DFT results

| formula | space group | system | functional | remark | result |
|---|---|---|---|---|---|
| Ba3STe2 | P-3m1 | - | WC | - | hole conductivity effective mass (directional harmonic mean) 0.331 m0 |
| post-perovskite magnesium metagermanate | Cmcm | - | PBEsol | - | hole conductivity effective mass (directional harmonic mean) 1.727 m0 |
| CsKNbVN4 | F-43m | superlattice period 1 + 1 | SCAN | doubtful | hole conductivity effective mass (directional harmonic mean) 0.406 m0 |
| AgAl2S3Br | Cm | - | HSE06 | doubtful | hole conductivity effective mass (directional harmonic mean) 1.436 m0 |
| cesium lanthanum sulfide (CsLaS2) | R-3m | - | HSE06 | doubtful | hole conductivity effective mass (directional harmonic mean) 0.740 m0 |
| cesium bromodichloride | R-3m | - | PBEsol+D3 | - | hole conductivity effective mass (directional harmonic mean) 1.884 m0 |
| Ca2MgBeSb2H2 | P3m1 | superlattice period 1 + 1 | GLLB-SC | - | hole conductivity effective mass (directional harmonic mean) 0.361 m0 |
| InBiV2O8 | I-4 | 1 + 1 superlattice | vdW-DF-cx | - | hole conductivity effective mass (directional harmonic mean) 1.846 m0 |
| BaSrCd2Bi2H2 | P4mm | superlattice period 1 + 1 | r2SCAN+D4 | - | hole conductivity effective mass (directional harmonic mean) 0.253 m0; median of the optical transition energies 3.065 eV |
| Mg3Cd3S2Te4 | Cm | - | PBEsol | - | hole conductivity effective mass (directional harmonic mean) 0.302 m0 |
| ZrTiGe2O8 | I-4m2 | superlattice period 1 + 1 | PBEsol | - | hole conductivity effective mass (directional harmonic mean) 2.397 m0 |
| ZnCdC2N4 | R-3m | superlattice period 1 + 1 | rVV10 | doubtful | hole conductivity effective mass (directional harmonic mean) 0.723 m0 |
| Pb2H2O2ClBr | P3m1 | - | TASK | - | hole conductivity effective mass (directional harmonic mean) 1.929 m0; median of the optical transition energies 7.904 eV |
| lithium gold sulfide (LiAuS) | Cmcm | - | TM | doubtful | hole conductivity effective mass (directional harmonic mean) 0.569 m0 |
| Tl2Ag2SeS | P4mm | superlattice period 1 + 1 | LDA | doubtful: the gap is so narrow that the bands may be inverted | hole conductivity effective mass (directional harmonic mean) 0.620 m0 |
| Sn2Ge2SSe3 | Pm | 4 + 4 superlattice | r2SCAN+rVV10 | - | hole conductivity effective mass (directional harmonic mean) 0.318 m0 |
| CsRbKCu3AsP | R3m | superlattice period 1 + 1 | PBEsol | - | hole conductivity effective mass (directional harmonic mean) 1.068 m0; polycrystalline shear modulus in the Voigt-Reuss-Hill approximation 6.07 GPa; VRH Young's modulus 16.81 GPa; elastic stiffness constant C11 37.37 GPa; elastic stiffness constant C12 12.13 GPa; elastic stiffness constant C13 18.97 GPa |
| Zn4SeTe3 | R3m | - | HLE17 | - | hole conductivity effective mass (directional harmonic mean) 0.309 m0 |
| HfTiGe2O8 | I-4 | 1 + 1 superlattice | TASK | doubtful | hole conductivity effective mass (directional harmonic mean) 1.676 m0 |
| scandium indium aluminum nitride (Sc2InAlN4) | Pm | - | PBEsol | doubtful | hole conductivity effective mass (directional harmonic mean) 1.002 m0 |
| calcium lead telluride (CaPb2Te3) | Immm | - | PBEsol | - | hole conductivity effective mass (directional harmonic mean) 0.154 m0 |